* Ge in Si(001) at +3% strain under Bi at Δμ = −0.3 eV: r²SCAN surface energy 0.728 J/m², distance to a phase boundary 0.57 eV, segregation energy -0.0871 eV
* B in Si(001) at −1% strain under As at Δμ = −0.1 eV: VASP (PBE) surface energy 0.399 J/m², clearing potential -0.885 eV, mean surface stress 1.69 N/m, distance to a phase boundary 0.78 eV, segregation energy 0.584 eV